DFT results

Ge at the (11-22)[1-100] symmetric tilt grain boundary in hcp Ru, most stable site, one solute atom per 0.95 nm² / DFT-r2SCAN / shortest Ge-Ru distance from the solute 2.52 Å / Bader charge on the Ge solute atom 0.18 e / Voronoi volume of the Ge solute 14.1 Å3